Formula  Functional  Remark  Transition level above valence band (0/-1) [eV]  Transition level below conduction band (0/-1) [eV]  Transition level relative to the vacuum level (0/-1) [eV]
an adatom of Ge on free-standing monolayer 2H-MoTe2  HSE06  the defect holds the carrier little better than the perfect sheet does; a charge is only barely stable; such values missed their lab check  1.56  0.01  -3.65